First-principles data

| compound | symmetry | system | theory | remark | E_form [eV] |
|---|---|---|---|---|---|
| RbSbTe2 | No. 166 | neutral Vac_Te, 28-atom cell, from the pure elements | HSE | doubtful: it includes the strain energy of another functional's geometry | 1.96 |